Computed values

According to ωB97X-D3(BJ), gaseous CoCp(CO)(NMe3)⁺ (doublet, cation of: carbonyl(cyclopentadienyl)(trimethylamine)cobalt) has a shortest Co-C distance (center to ligand) of 1.835 Å, a longest Co-C distance (center to ligand) of 2.137 Å, a Co-N distance of 2.004 Å, a C-Co-Cp angle of 124 degrees, a C-Co-N angle of 98 degrees and a Cp-Co-N angle of 136 degrees.